DFT results

Compound & System & Theory & Remark & EB(Y 3d5/2) − EB(substrate Y 3d5/2) [eV] \\
\hline
bare bixbyite Y2O3(111) & surface Y atom (bonded to 5 O, and to O of the adsorbate; 1.0 Å below the adsorbate-free surface's top heavy atom; one of 3 alike) beside reacted HCOOH (split into CHO2 (on Y) and H (on O)), coverage 0.52 per nm² & HSE06 ΔSCF on r2SCAN+rVV10 geometries & its lab check passed, but had no case like this; other products may be lower; less sure for a transition metal in a compound & 0.32 \\